clean ZrN(100) surface after uptake of 2.4 F atoms/nm², 0.84 nm² surface cell
functional: r2SCAN+rVV10
Q$_{Bader}$ (mean) of added F bound to 1 Zr: -0.74 e
average F–Zr bond length of added F bonded to 1 Zr: 1.944 Å

initially bare bixbyite Y2O3(111), after replacing 0.5 O per nm² by S, 1.94 nm² cell
functional: r2SCAN+rVV10
Q$_{Bader}$ (mean) of added S bound to 3 Y: -1.39 e
average S–Y bond length of added S bonded to 3 Y: 2.695 Å

initially bare 4H-SiC(11-20), after adsorbing 14.9 O per nm², 1.07 nm² cell
functional: r2SCAN+rVV10
remark: a lower structure may exist; a rebuilt layer, which a real surface needn't reach
Q$_{Bader}$ (mean) of added O bound to 2 Si: -1.67 e
average O–Si bond length of added O bonded to 2 Si: 1.645 Å

rearranged form of bare monoclinic ZrO2(001), after replacing 2.8 O per nm² by S, 1.07 nm² surface cell
functional: r2SCAN+rVV10
Q$_{Bader}$ (mean) of added S bound to 2 Zr: -1.16 e
average S–Zr bond length of added S bonded to 2 Zr: 2.529 Å